HSE06 gives an O vacancy with added H near the interface of monoclinic HfO2(001) on amorphous SiO2 (2.0 Å into the amorphous SiO2 from interface 1) (remark: one site in one model; shallow levels aren't counted; the passivant doesn't stay bonded at the defect; includes a wider rearrangement of the stack) a stable charge q for E$_F$ at the VBM of monoclinic HfO$_2$ of 3 e and a stable charge with the Fermi level at the CBM of monoclinic HfO$_2$ of -1 e.